First-principles data

r²SCAN gives trigonal Al₇Y₃C₇ (#147) a net spin moment of 0.0 μ_B/atom. r2SCAN+rVV10 predicts that tetragonal ScBa₂HO₃ (#107) has a formation energy of -2.9 eV/atom. r2SCAN+rVV10 gives Cs6PdAu4H18 (I4/mmm) a ρ_calc of 5.35 g/cm3, a formation energy ΔEcp relative to the most competing phases of 0 meV/atom and an E_coh of 2.56 eV/atom. r2SCAN+rVV10 predicts that MgCN2 (R-3m) (remark: without LO-TO splitting) has a maximum zone-center phonon frequency (no LO-TO splitting) of 2142 cm⁻¹. r2SCAN+U gives tetragonal UCuLi₂O₄ (#119) an atomic volume of 11 Å^3/atom. r²SCAN predicts that RuIr2Be (P4/mmm) has a ρ_calc of 16.66 g/cm3, a formation energy ΔEcp relative to the most competing phases of 22 meV/atom, an E_coh of 6.38 eV/atom and a DOS at the Fermi level of 0.50 per eV per atom. DD-r2SCANH with spin-orbit coupling gives monoclinic NbNaSiO₅ (#9) a computed band-gap energy of 6.2 eV. vdW-DF3-opt2 gives ScTeI (Pmmn) a sliding energy barrier of 5.56 meV/Å² and a sliding energy barrier (higher value if there are two interlayer gaps) of 5.56 meV/Å². HSE06 gives triclinic Li₃ScB₂O₆ (#1) a computed direct band gap of 6.75 eV. r2SCAN, from the optical spectrum gives cubic Al₆SiP (#225) a ħω_p (Drude) of 10.73 eV. PBEsol gives tetragonal LaSrSe₂ (#129) a ρ(300 K) of 41 μΩ·cm. r2SCAN+rVV10, for the best-conducting or the mean polarisation gives tetragonal Bi₄Li₂Na₂K (#139) a lowest plasmon energy (best-conducting or mean polarization) of 10.91 eV. PBEsol gives tetragonal AlLiSiS₄ (#82) an atomic volume of 20 Å^3/atom. Boltzmann equation in PET-MAD, on a structure that the potential relaxed and DFT didn't gives trigonal ZrGaS₃ (#156) (temperature: 300) a MLIP-BTE ⟨κ_lat⟩ at 300 K of 17.10 W m⁻¹ K⁻¹, a largest principal value of the lattice thermal conductivity tensor at 300 K (machine learning interatomic potential, phonon BTE) of 25.53 W m⁻¹ K⁻¹, an average lattice thermal conductivity without isotope scattering at 300 K from the Boltzmann transport equation with a machine-learned interatomic potential of 17.95 W m⁻¹ K⁻¹, a MLIP-predicted mean relative line width of the phonon modes at 300 K from the Peierls-Boltzmann equation of 2.2 %, a coherence fraction κC/κL at 300 K (MLIP, BTE) of 1 % and a τ_4ph⁻¹/τ_tot⁻¹ for heat-carrying phonons at T = 300 K (machine-learned potential, Boltzmann equation) of 8 %. r2SCAN, of the electrons alone gives monoclinic barium metaniobate (BaNb₂O₆) (#12) an optical anisotropy Δn of 0.062 and a refr. index of 2.024. HSE06 gives hexagonal YHS (#187) a computed direct band gap of 3.06 eV.